Formula & Symmetry & System & Functional & Result \\
\hline
Al3N2As & I-4m2 & +1.5% biaxial strain in the (001) plane, other dimensions held & TM & density of states within about 0.2 eV of the Fermi level 0.066 states/eV per atom; energy relative to the unstrained cell 5.738 meV/atom; mean in-plane stress, positive in tension 4.563 GPa \\
W (tungsten) & - & -1.5% uniaxial strain along [111] & r²SCAN & density of states within about 0.2 eV of the Fermi level 0.389 states/eV per atom; mean Fermi velocity 8.485 10⁵ m/s; energy relative to the unstrained cell 5.459 meV/atom; uniaxial stress, positive in tension -7.161 GPa \\
Sc3Hf2N4 & R-3m & +1% uniaxial strain along [0001] & PBEsol & volume 13 Å³ per atom \\
Fe6Pt3PdNi2 & P4/mmm & - & PBEsol & net magnetic moment 1.6 μB per atom \\